1. WTa$_{5}$(010) surface in Cmmm, 20.8 Å thick film: HSE06 DOS near E$_{F}$ (about ±0.2 eV) 0.922 states/eV per atom
2. Pd$_{8}$Pt$_{3}$Mg$_{2}$ in P$\bar{1}$, neutral Pd vacancy (V$_{\mathrm{Pd}}$) (next to 2 Mg, 8 Pd and 2 Pt), relative to the pure elements, supercell of 26 atoms: rev-vdW-DF2 (remark: doubtful: it includes the strain energy of another functional's geometry) formation energy E$_{f}$ 1.20 eV
3. WO$_{2}$F$_{2}$, Nb at the W position (Nb$_{\mathrm{W}}$) in a sheet, dopant: Nb, 25%: r2SCAN theoretical largest spacing between adjacent energy levels near the Fermi level 0.637 eV, theoretical energy of the lowest unoccupied state relative to the highest occupied state 0.184 eV
4. Cu11Ga3 in Pm, neutral Cu vacancy (site 4 of 6), 28-atom cell: HSE06 DOS near E$_{F}$ (about ±0.4 eV) 0.244 states/eV per atom
5. GaZnCuIr(100) surface in I$\bar{4}$m2, 7.6 Å thick film: TM work function φ 4.49 eV
6. FeCaPN in P4/nmm: HSE06 (remark: doubtful: it includes the strain energy of another functional's geometry) ΔH$_{f}$ -0.69 eV/atom
7. AlGa$_{2}$P$_{2}$Sb in Cm: r2SCAN electron effective mass 0.26 m0
8. Sn$_{2}$Ir$_{2}$Ca in Cmme: HSE03 DOS near E$_{F}$ (about ±0.4 eV) 0.400 states/eV per atom
9. TaCuSrS$_{4}$ in P2$_{1}$/m, Mg at the Cu position (Mg$_{\mathrm{Cu}}$), 1-in-4 replacement: HSE06 substitutional energy -0.21 eV
10. Sc2N in P63mc: HSE06 (remark: doubtful: it includes the strain energy of another functional's geometry) ΔH$_{f}$ -1.36 eV/atom
11. Ru$_{12}$Sc$_{2}$P$_{7}$ in P$\bar{6}$, Se at the P position (Se$_{\mathrm{P}}$) (7-fold site), 1-in-14 replacement: HSEsol DOS near E$_{F}$ (about ±0.4 eV) 0.274 states/eV per atom
12. HgCd$_{3}$SeTe$_{3}$ in Cm: HISS theoretical minimum direct band gap 1.120 eV
13. Cd$_{4}$SSe$_{2}$Te(100) surface in I$\bar{4}$2m, 6.1 Å thick film: HISS (remark: doubtful: it includes the strain energy of another functional's geometry) surface energy per unit area 0.41 J m⁻²
14. Al$_{2}$Ga$_{2}$InP$_{5}$ in Cm: MS0 direction-averaged hole mass m$_{h}$ (harmonic mean) 0.329 m0
15. Cu$_{2}$GdSi$_{2}$(100) surface in I4/mmm, 4.0 Å thick film: TM near-E$_{F}$ spin polarization 18.05 %, highest spin magnetic moment among all atomic sites 6.782 μB
16. WP2 in Cmc21, Te substituting for P (4-fold site), 1 in 24: PBEsol DOS near E$_{F}$ (about ±0.4 eV) 0.194 states/eV per atom
17. Cd3Hg4Te7 in Cm: r2SCAN theoretical energy of the lowest unoccupied state relative to the highest occupied state 0.125 eV
18. Mn$_{2}$BaC$_{2}$ in I4/mmm: optPBE-vdW net magnetic moment μ 0.38 Bohr magnetons per atom
19. In$_{2}$AgZr in P4/mmm: MS-PBEl DOS near E$_{F}$ (about ±0.4 eV) 0.381 states/eV per atom
20. W$_{5}$NbCN$_{5}$ in Pm: PBEsol atomic volume 10.2 Å³ per atom
21. TiSi$_{2}$ in P3$_{2}$12, Ge at the Ti position (Ge$_{\mathrm{Ti}}$), 1-in-9 replacement: r2SCAN DOS near E$_{F}$ (about ±0.4 eV) 0.383 states/eV per atom
22. Ca$_{5}$SrO$_{6}$ in C2/m: HSE06 mean Ca–neighbor distance (6 nearest neighbors) 2.424 Å
23. La2YLuO4Te2 in Amm2: r2SCAN bulk modulus K 79 GPa
24. NdSeF(100) surface in P4/nmm, 4.0 Å thick film: TM net magnetic moment μ 1.00 Bohr magnetons per atom
25. FeZr$_{2}$Si$_{2}$ in C2/m: PBEsol bulk modulus K 169 GPa
26. Sr2Ir4ZnSn3 in P-4m2, neutral Sr vacancy, 30-atom cell, from the pure elements: PET-OMAD-S (machine-learned potential) formation energy E$_{f}$ 3.57 eV
27. In$_{2}$Pt$_{18}$TiHf$_{3}$ in I4mm: PET-OMAD-S (machine-learned potential) Voigt–Reuss–Hill shear modulus 92.54 GPa, polycrystalline Young's modulus (Hill) 243.0 GPa, ω$_{max}$(Γ) of the simulation cell 219.2 cm^-1, mixing enthalpy with respect to P4/mmm Ti$_{2}$Pt$_{9}$In and P4/mmm Hf$_{2}$Pt$_{9}$In 2.757 meV/atom, Poisson's ratio (Hill) 0.313, longitudinal sound velocity v$_{l}$ (polycrystalline) 4.216 km s⁻¹
28. corundum-type In$_{2}$O$_{3}$, Na at the In position (Na$_{\mathrm{In}}$), 1-in-16 replacement: PBEsol total magnetic moment per cell 2 μB, highest spin magnetic moment among all atomic sites 0.216 μB
29. In2AlPSb2 in I-4m2, Pb substituting for Al, 1 in 5: PET-OMat-S (machine-learned potential) substitutional energy 0.89 eV
30. GaZnCa$_{6}$(100) surface in I4/mmm, 10.5 Å thick film: r2SCAN (remark: doubtful) DOS near E$_{F}$ (about ±0.2 eV) 0.750 states/eV per atom
31. Cd$_{4}$NaAs$_{3}$(11$\bar{2}$0) surface in R$\bar{3}$m, 11.1 Å thick film: SOGGA (remark: doubtful: it includes the strain energy of another functional's geometry) surface energy per unit area 0.52 J m⁻²
32. Al$_{2}$RhZr in P4/mmm, neutral Zr interstitial (Zr$_{\mathrm{i}}$), relative to the pure elements, supercell of 32 atoms: r2SCAN formation energy E$_{f}$ 4.61 eV